formula; space group; functional; net magnetic moment μ [μB per atom]
PbNiGdLi; F-43m; r2SCAN; 0.0